Computed values

formula  space group  system  functional  mean density of states in a window of roughly ±0.4 eV centred on E$_F$ [states/eV per atom]  electron spin polarization in an energy window around E$_F$ [%]  total spin magnetic moment of the cell [μ_B]  largest single-site spin moment (m$_{max}$) [μ_B]
L12 Fe$_3$Ga  Pm$\bar{3}$m, #221  Ru atom occupying a Ga lattice site (RuGa), sublattice concentration 1/8  r²SCAN  0.612  -40.41  61.27  2.705